{"formula": "GaAlB2P4", "sg": "Pm", "case": "-0.8% biaxial strain in the (100) plane", "xc": "PBEsol", "remark": "without LO-TO splitting", "highest zone-center phonon frequency [cm-1]": 725}